{"formula": "MgMn4O8", "sg": "P-1, No. 2", "xc": "r2SCAN+U", "modulus of rigidity [GPa]": 62.3, "Young's modulus (Y) [GPa]": 157, "Poisson's ratio σ": 0.26, "crystal density [g/cc]": 4.28, "bulk modulus of elasticity [GPa]": 94.7, "elastic anisotropy (universal index)": 1.6}
{"formula": "TiTa2V2B6", "sg": "Cmmm, No. 65", "xc": "r2SCAN meta-GGA", "modulus of rigidity [GPa]": 239, "Young's modulus (Y) [GPa]": 559, "Poisson's ratio σ": 0.17, "crystal density [g/cc]": 8.96, "bulk modulus of elasticity [GPa]": 284, "elastic anisotropy (universal index)": 0.06}
{"formula": "Mg6HfS8", "sg": "Fm-3m, No. 225", "xc": "r2SCAN meta-GGA", "modulus of rigidity [GPa]": 46.9, "Young's modulus (Y) [GPa]": 115, "Poisson's ratio σ": 0.22, "crystal density [g/cc]": 3.40, "bulk modulus of elasticity [GPa]": 68.5, "elastic anisotropy (universal index)": 0.02}
{"formula": "betaII-dilithium manganese silicate", "xc": "r2SCAN+U", "modulus of rigidity [GPa]": 46.7, "Young's modulus (Y) [GPa]": 120, "Poisson's ratio σ": 0.29, "crystal density [g/cc]": 3.19, "bulk modulus of elasticity [GPa]": 91.3, "elastic anisotropy (universal index)": 0.24}
{"formula": "Pd8Ge2Te", "sg": "C2/m", "xc": "r2SCAN meta-GGA", "modulus of rigidity [GPa]": 36.7, "Young's modulus (Y) [GPa]": 101, "Poisson's ratio σ": 0.38, "crystal density [g/cc]": 10.6, "bulk modulus of elasticity [GPa]": 136, "elastic anisotropy (universal index)": 1.2}
{"formula": "Ca2Pd3Ga2", "sg": "C2/m, No. 12", "xc": "r2SCAN meta-GGA", "modulus of rigidity [GPa]": 29.2, "Young's modulus (Y) [GPa]": 77.3, "Poisson's ratio σ": 0.32, "crystal density [g/cc]": 6.55, "bulk modulus of elasticity [GPa]": 71.2, "elastic anisotropy (universal index)": 0.98}
{"formula": "Nb2Se3", "sg": "C2/m", "observed": "Nb2Se3 (Mo2S3 type, P21/m): density = 7.012 g/cm³ (X-ray density, X-ray diffraction)", "xc": "r2SCAN meta-GGA", "modulus of rigidity [GPa]": 40.4, "Young's modulus (Y) [GPa]": 101, "Poisson's ratio σ": 0.24, "crystal density [g/cc]": 6.76, "bulk modulus of elasticity [GPa]": 55.8, "elastic anisotropy (universal index)": 1.7}
{"formula": "LaMgZr2", "sg": "P4mm, No. 99", "xc": "r2SCAN meta-GGA", "modulus of rigidity [GPa]": 27.0, "Young's modulus (Y) [GPa]": 69.3, "Poisson's ratio σ": 0.28, "crystal density [g/cc]": 5.45, "bulk modulus of elasticity [GPa]": 53.0, "elastic anisotropy (universal index)": 1.2}
{"formula": "Li4SnS4 (lithium orthothiostannate)", "sg": "Pnma, No. 62", "observed": "density = 2.552 g/cm³ (orthorhombic, X-ray density)", "xc": "r2SCAN meta-GGA", "modulus of rigidity [GPa]": 16.3, "Young's modulus (Y) [GPa]": 42.1, "Poisson's ratio σ": 0.29, "crystal density [g/cc]": 2.56, "bulk modulus of elasticity [GPa]": 33.3, "elastic anisotropy (universal index)": 0.14}
{"formula": "AgV2F12", "sg": "P-1, No. 2", "xc": "r2SCAN+rVV10", "modulus of rigidity [GPa]": 10.3, "Young's modulus (Y) [GPa]": 26.7, "Poisson's ratio σ": 0.30, "crystal density [g/cc]": 3.79, "bulk modulus of elasticity [GPa]": 21.7, "elastic anisotropy (universal index)": 2.2}
{"formula": "LaY2Bi2", "sg": "P4/mbm, No. 127", "xc": "r2SCAN+rVV10", "modulus of rigidity [GPa]": 37.7, "Young's modulus (Y) [GPa]": 93.0, "Poisson's ratio σ": 0.23, "crystal density [g/cc]": 7.90, "bulk modulus of elasticity [GPa]": 58.1, "elastic anisotropy (universal index)": 0.07}
{"formula": "C4H16N2O8S2Zn", "sg": "C2/m, No. 12", "xc": "r2SCAN+rVV10", "modulus of rigidity [GPa]": 6.5, "Young's modulus (Y) [GPa]": 17.6, "Poisson's ratio σ": 0.36, "crystal density [g/cc]": 1.93, "bulk modulus of elasticity [GPa]": 19.8, "elastic anisotropy (universal index)": 6.4}
{"formula": "ScZrNi2", "sg": "Amm2, No. 38", "xc": "r2SCAN meta-GGA", "modulus of rigidity [GPa]": 35.1, "Young's modulus (Y) [GPa]": 96.1, "Poisson's ratio σ": 0.37, "crystal density [g/cc]": 6.42, "bulk modulus of elasticity [GPa]": 122, "elastic anisotropy (universal index)": 0.67}
{"formula": "Ca2Ag4Zn3Ga", "sg": "P-4m2, No. 115", "xc": "r2SCAN meta-GGA", "modulus of rigidity [GPa]": 10.8, "Young's modulus (Y) [GPa]": 30.7, "Poisson's ratio σ": 0.42, "crystal density [g/cc]": 6.36, "bulk modulus of elasticity [GPa]": 62.9, "elastic anisotropy (universal index)": 4.8}
{"formula": "HfFe6Ge6", "sg": "P6/mmm, No. 191", "xc": "r2SCAN meta-GGA", "modulus of rigidity [GPa]": 88.4, "Young's modulus (Y) [GPa]": 220, "Poisson's ratio σ": 0.25, "crystal density [g/cc]": 8.78, "bulk modulus of elasticity [GPa]": 145, "elastic anisotropy (universal index)": 0.23}
{"formula": "Ca2SnTe3", "sg": "Immm, No. 71", "xc": "r2SCAN+rVV10", "modulus of rigidity [GPa]": 26.1, "Young's modulus (Y) [GPa]": 65.1, "Poisson's ratio σ": 0.25, "crystal density [g/cc]": 5.00, "bulk modulus of elasticity [GPa]": 43.2, "elastic anisotropy (universal index)": 1.4}
{"formula": "YScTi2Ge2", "sg": "P4mm, No. 99", "xc": "r2SCAN meta-GGA", "modulus of rigidity [GPa]": 61.0, "Young's modulus (Y) [GPa]": 151, "Poisson's ratio σ": 0.24, "crystal density [g/cc]": 5.21, "bulk modulus of elasticity [GPa]": 96.5, "elastic anisotropy (universal index)": 0.63}
{"formula": "Ti3InC2 MAX phase", "xc": "r2SCAN meta-GGA", "modulus of rigidity [GPa]": 122, "Young's modulus (Y) [GPa]": 293, "Poisson's ratio σ": 0.20, "crystal density [g/cc]": 5.84, "bulk modulus of elasticity [GPa]": 160, "elastic anisotropy (universal index)": 0.10}
{"formula": "YCuAuGa2", "sg": "P4/nmm, No. 129", "xc": "r2SCAN meta-GGA", "modulus of rigidity [GPa]": 40.0, "Young's modulus (Y) [GPa]": 107, "Poisson's ratio σ": 0.33, "crystal density [g/cc]": 9.00, "bulk modulus of elasticity [GPa]": 107, "elastic anisotropy (universal index)": 0.40}
{"formula": "NiPd2B", "sg": "Pmma, No. 51", "xc": "r2SCAN meta-GGA", "modulus of rigidity [GPa]": 55.0, "Young's modulus (Y) [GPa]": 151, "Poisson's ratio σ": 0.38, "crystal density [g/cc]": 10.1, "bulk modulus of elasticity [GPa]": 202, "elastic anisotropy (universal index)": 1.5}
{"formula": "CuInV4S8", "sg": "I-4m2", "xc": "r2SCAN meta-GGA", "modulus of rigidity [GPa]": 41.5, "Young's modulus (Y) [GPa]": 108, "Poisson's ratio σ": 0.31, "crystal density [g/cc]": 4.12, "bulk modulus of elasticity [GPa]": 92.4, "elastic anisotropy (universal index)": 0.33}
{"formula": "SrCa6Mg5", "sg": "Cmmm, No. 65", "xc": "r2SCAN meta-GGA", "modulus of rigidity [GPa]": 11.3, "Young's modulus (Y) [GPa]": 29.0, "Poisson's ratio σ": 0.29, "crystal density [g/cc]": 1.84, "bulk modulus of elasticity [GPa]": 22.7, "elastic anisotropy (universal index)": 6.4}
{"formula": "V3Ru4Zn", "sg": "Pmmm", "xc": "r2SCAN meta-GGA", "modulus of rigidity [GPa]": 112, "Young's modulus (Y) [GPa]": 292, "Poisson's ratio σ": 0.31, "crystal density [g/cc]": 9.70, "bulk modulus of elasticity [GPa]": 250, "elastic anisotropy (universal index)": 0.03}
{"formula": "Zn3Ga3Al2", "sg": "P-1, No. 2", "xc": "r2SCAN meta-GGA", "modulus of rigidity [GPa]": 13.2, "Young's modulus (Y) [GPa]": 37.0, "Poisson's ratio σ": 0.40, "crystal density [g/cc]": 5.87, "bulk modulus of elasticity [GPa]": 50.7, "elastic anisotropy (universal index)": 6.5}
{"formula": "Ti3Ni2Pd2Sb4", "sg": "Pm, No. 6", "xc": "r2SCAN meta-GGA", "modulus of rigidity [GPa]": 43.3, "Young's modulus (Y) [GPa]": 116, "Poisson's ratio σ": 0.33, "crystal density [g/cc]": 7.89, "bulk modulus of elasticity [GPa]": 113, "elastic anisotropy (universal index)": 0.26}
{"formula": "ScHf5Zn6", "sg": "Immm, No. 71", "xc": "r2SCAN meta-GGA", "modulus of rigidity [GPa]": 51.4, "Young's modulus (Y) [GPa]": 134, "Poisson's ratio σ": 0.31, "crystal density [g/cc]": 10.4, "bulk modulus of elasticity [GPa]": 117, "elastic anisotropy (universal index)": 2.3}
{"formula": "La4InGe3", "sg": "Pmm2, No. 25", "xc": "r2SCAN meta-GGA", "modulus of rigidity [GPa]": 36.6, "Young's modulus (Y) [GPa]": 91.8, "Poisson's ratio σ": 0.25, "crystal density [g/cc]": 6.47, "bulk modulus of elasticity [GPa]": 62.1, "elastic anisotropy (universal index)": 0.56}
{"formula": "C2H10MgN8O4", "sg": "P21/c, No. 14", "xc": "r2SCAN+rVV10", "modulus of rigidity [GPa]": 11.5, "Young's modulus (Y) [GPa]": 30.6, "Poisson's ratio σ": 0.33, "crystal density [g/cc]": 1.77, "bulk modulus of elasticity [GPa]": 22.5, "elastic anisotropy (universal index)": 5.9}
{"formula": "Ca2Mg12Ga7", "sg": "P-3, No. 147", "xc": "r2SCAN meta-GGA", "modulus of rigidity [GPa]": 26.6, "Young's modulus (Y) [GPa]": 66.8, "Poisson's ratio σ": 0.25, "crystal density [g/cc]": 3.22, "bulk modulus of elasticity [GPa]": 42.0, "elastic anisotropy (universal index)": 2.6}
{"formula": "SrCa8Ir2", "sg": "C2/m", "xc": "r2SCAN meta-GGA", "modulus of rigidity [GPa]": 10.0, "Young's modulus (Y) [GPa]": 25.6, "Poisson's ratio σ": 0.29, "crystal density [g/cc]": 3.45, "bulk modulus of elasticity [GPa]": 17.6, "elastic anisotropy (universal index)": 3.4}
{"formula": "AgSeS", "sg": "P2/m, No. 10", "xc": "r2SCAN meta-GGA", "modulus of rigidity [GPa]": 11.1, "Young's modulus (Y) [GPa]": 31.4, "Poisson's ratio σ": 0.41, "crystal density [g/cc]": 5.24, "bulk modulus of elasticity [GPa]": 55.6, "elastic anisotropy (universal index)": 1.2}
{"formula": "Zr3S4", "sg": "Cmmm, No. 65", "xc": "r2SCAN meta-GGA", "modulus of rigidity [GPa]": 50.6, "Young's modulus (Y) [GPa]": 131, "Poisson's ratio σ": 0.29, "crystal density [g/cc]": 4.84, "bulk modulus of elasticity [GPa]": 103, "elastic anisotropy (universal index)": 2.2}